Computed values

Task: estimate the ωB97M-V/SMD//B3LYP-D4 with 12 explicit outer waters plus a DLPNO-CCSD(T) correction found without them result for the aqueous-phase ligand exchange [Zn(H₂O)₆]²⁺ + HO₂⁻ → [Zn(HO₂)(H₂O)₅]⁺ + H₂O (ligand, in any protonation state: peroxide) (remark: the same calculation in ωB97M-V/SMD missed its lab check; the method's mean absolute error on like measurements is 2.3 log units).
Answer: log K for binding at 25 °C 5.2

Q: What does r2SCAN + harmonic transition-state theory give for an O vacancy near the interface of orthorhombic HfO2(100) on amorphous SiO2 (0.7 Å into the orthorhombic HfO2 from interface 1, total charge +1, reaction: H in the O vacancy → the vacancy + H on a nearby anion) (remark: one path at one site in one model; only H's modes are counted; no tunnelling; not checked against measurements)?
A: The KIE (kH/kD) of the forward reaction at 125 °C is 0.9, the KIE (kH/kD) of the forward reaction at 400 °C is 1.1, the reverse H/D kinetic isotope effect at 125 °C is 2.2 and the reverse H/D kinetic isotope effect at 400 °C is 1.8.

Q: What does scalar-relativistic CCSD(T) give for an isolated neutral He–Re atom pair (lowest electronic state found, relative to the separated-atom limit) (remark: not checked against measurements; lacks spin-orbit coupling, which matters here)?
A: The interatomic potential at 1.2 Å is 8.761 eV, the interatomic potential at 1.3 Å is 6.029 eV, the interatomic potential at 1.4 Å is 4.443 eV, the interatomic potential at 1.5 Å is 3.449 eV, the interatomic potential at 1.6 Å is 2.563 eV and the interatomic potential at 1.8 Å is 1.540 eV.

Q: What does B2GP-PLYP-D3(BJ)//ωB97X-D3(BJ) give for the gas-phase ion-pair formation e⁻ + WOCl4(OH2) → WOCl3(OH2)⁺ + Cl⁻ + e⁻ (remark: not checked against measurements)?
A: The 0 K thermochemical limit for the reaction is 7.01 eV.

Task: estimate the HSE06 on r2SCAN geometries result for an O atom (bonded to 3 In; 3.45 Å from the defect) at an O vacancy (charge 0; the missing O was bonded to 2 In, 1 Ga and 1 Zn; nearest metals In at 1.7 Å, Zn at 1.9 Å, In at 2.5 Å, Ga at 2.6 Å and Zn at 3.5 Å) in amorphous In-Ga-Zn oxide (In:Ga:Zn = 4:2:3) (remark: such values missed their lab check; a learned potential made the glass; it may ionize in a larger cell).
Answer: NQCC C_Q for ¹⁷O 5.23 MHz

Q: What does r2SCAN+rVV10 give for HCl adsorbed on bare Ir(111) (coverage 0.98 per nm², intact) (remark: at best metastable, as a reacted form is lower in r2SCAN+rVV10)?
A: The surface deformation energy is 0.03 eV, the deformation energy of the adsorbate is 0.00 eV, the adsorbate-surface interaction energy E_int at the adsorbed geometry is -0.37 eV, the nonlocal dispersion contribution to the adsorption energy is -0.20 eV, the change in zero-point energy upon adsorption is 0.03 eV and the highest harmonic vibrational frequency of the adsorbate is 2805 cm-1.

Task: estimate the rev-vdW-DF2 result for an ordered monolayer of the amine C6H7N (R-NH2 → RNH2*, R = phenyl) on clean molybdenum (110) surface (remark: not checked against measurements; a small difference, which magnifies errors).
Answer: energy change per molecule added on taking the packing density from 3.58 to 4.09 per nm² (negative if energy is released) 1.0 eV and energy change per molecule added on taking the packing density from 4.09 to 4.77 per nm² (negative if energy is released) -0.2 eV

Q: What does r2SCAN+rVV10 give for anatase TiO2 with 1 Ga for Ti and 1 interstitial Li in 16 formula units (lowest arrangement found, stress-free, space group C2) (remark: not checked against measurements)?
A: The effective coordination number of Ga is 5.9, the largest gallium shift from the ideal position is 0.03 Å, the largest oxygen shift from the ideal position is 0.06 Å, the average Li bond length is 1.877 Å, the shortest Li–ligand distance is 1.869 Å and the effective coordination number of Li is 4.